First-principles data

With DFT (PBEsol), we obtain for Ba7Y3S2 (space group Cmmm) a bulk modulus B0 of 20 GPa.
Calculations on TiTcNiAl (space group F-43m) with PET-OMat-S (machine-learned potential) yield a bulk modulus B0 of 176 GPa.
With SevenNet-0 (machine-learned potential), we obtain for Y4Co4Ga (space group C2/m) a bulk modulus B0 of 77 GPa.
Calculations on Cs2SCl2Br4 (space group I4/mmm) with PET-OMat-S+D3(BJ) (machine-learned potential) yield a bulk modulus B0 of 13 GPa.
With MACE-MPA-0 (machine-learned potential), we obtain for Mn2FePtCo2 (space group P4mm) a bulk modulus B0 of 182 GPa.
With DFT (r2SCAN), we obtain for Au2Ag6P (space group Immm) a bulk modulus B0 of 113 GPa.
With DFT (r2SCAN), we obtain for Sr4Hg3Ga (space group Pmm2) a bulk modulus B0 of 29 GPa.
Calculations on NiAlPb (space group F-43m) with DFT (r2SCAN) yield a bulk modulus B0 of 92 GPa.